{"compound": "tetragonal Li2ClBr", "space_group": "P-4m2", "system": "pressure: 1 GPa", "method": "DD-r2SCANH", "computed smallest direct gap [eV]": 8.505}
{"compound": "monoclinic Co2NiAl3", "space_group": "C2/m", "system": "(001) in-plane biaxial strain of -1.5%", "method": "r²SCAN", "lattice constant a [Å]": 8.233, "lattice constant b [Å]": 3.743, "lattice constant c [Å]": 4.943, "density [g/cm³]": 6.125, "mean distance to the nearest neighbour [Å]": 2.387, "shortest distance from Co to its first shell of neighbours [Å]": 2.391}